| crystal | system | theory | WBI_min(Cu–OH2) | highest Wiberg bond index (WBI) between Cu and a coordinated water molecule |
|---|---|---|---|---|
| [Cu(H₂O)₄]+ in aqueous media | tetrahedral geometry, singlet state | ωB97M-V/SMD//B3LYP-D4 with no outer waters | 0.10 | 0.12 |